- 2-atom W cluster on TiN(111), with a full layer of O in the places of the next N, and H on one O in three, lowest-energy geometry found, no chemical reaction with the support: GGA-PBEsol (remark: the same calculation in r2SCAN+rVV10 missed its lab check; rests on an intact structure that is metastable against reacting with the surface; an idealized termination) binding energy per atom relative to isolated adatoms (positive = bound) 0.31 eV, E_(N−1) + E1 − EN (adsorbed clusters and isolated adatom) 0.63 eV, ΔE per atom relative to bulk metal 5.17 eV, E_bind per atom, free-atom reference (positive = stable) 3.97 eV
- Mg cluster with 4 atoms on H-covered Si(111), at one H per top Si atom, lowest-energy geometry found, no chemical reaction with the support: GGA-PBEsol (remark: the same calculation in r2SCAN+rVV10 missed its lab check; a larger cell may hold a lower, longer shape; rests on an intact structure that is metastable against reacting with the surface) binding energy per atom relative to isolated adatoms (positive = bound) 0.40 eV, E_(N−1) + E1 − EN (adsorbed clusters and isolated adatom) 0.60 eV, ΔE per atom relative to bulk metal 1.19 eV, E_bind per atom, free-atom reference (positive = stable) 0.52 eV, ΔE of fission into supported clusters of size 2 and 2 0.99 eV
- a 2-atom Ni cluster on α-cristobalite SiO2(101) with 4.9 F per nm², lowest form found, unreacted with the surface: r²SCAN+rVV10 (remark: this method missed its lab check; an atom lies within the surface; includes the cost of raising sunken adatoms to the surface; rests on an intact structure that is metastable against reacting with the surface; the flat form isn't level) binding energy per atom relative to isolated adatoms (positive = bound) 0.73 eV, E_(N−1) + E1 − EN (adsorbed clusters and isolated adatom) 1.46 eV
- a 2-atom Ru cluster on bare bixbyite In2O3(111), lowest form found, including any reaction with the surface: r²SCAN+rVV10 (remark: this method missed its lab check; it reacts with the surface, and a lower structure may well be missing) binding energy per atom relative to isolated adatoms (positive = bound) 0.37 eV, ΔE per atom relative to bulk metal 2.65 eV, E_bind per atom, free-atom reference (positive = stable) 4.02 eV
- Mn_3 cluster on the clean distorted cubic TaN(100) surface, lowest-energy geometry found, no chemical reaction with the support: r²SCAN+rVV10 (remark: this method missed its lab check; a much lower form may have been missed; rests on an intact structure that is metastable against reacting with the surface; the slab's magnetism may be an artefact; a soft, vacancy-free slab, unlike the real crystal) binding energy per atom relative to isolated adatoms (positive = bound) 0.60 eV, E_(N−1) + E1 − EN (adsorbed clusters and isolated adatom) 0.89 eV, E_bind per atom, free-atom reference (positive = stable) 2.72 eV
- Ta3 cluster adsorbed on monolayer WS₂, lowest-energy geometry found, no chemical reaction with the support: rev-vdW-DF2 (remark: the same calculation in r2SCAN+rVV10 missed its lab check; rests on an intact structure that is metastable against reacting with the surface) binding energy per atom relative to isolated adatoms (positive = bound) 2.54 eV, ΔE per atom relative to bulk metal 3.47 eV, E_bind per atom, free-atom reference (positive = stable) 4.79 eV
- cluster of 2 Co atoms on a single layer of 1T-PtSe₂, lowest-energy geometry found, no chemical reaction with the support: rev-vdW-DF2 (remark: the same calculation in r2SCAN+rVV10 missed its lab check; rests on an intact structure that is metastable against reacting with the surface) binding energy per atom relative to isolated adatoms (positive = bound) 0.16 eV, E_(N−1) + E1 − EN (adsorbed clusters and isolated adatom) 0.32 eV, ΔE per atom relative to bulk metal 2.51 eV, E_bind per atom, free-atom reference (positive = stable) 2.66 eV
- Mg4 cluster adsorbed on monolayer WSe₂, lowest-energy geometry found, no chemical reaction with the support: GGA-PBEsol (remark: the same calculation in r2SCAN+rVV10 missed its lab check) binding energy per atom relative to isolated adatoms (positive = bound) 0.38 eV, ΔE per atom relative to bulk metal 1.03 eV, E_bind per atom, free-atom reference (positive = stable) 0.68 eV, ΔE of fission into supported clusters of size 2 and 2 0.81 eV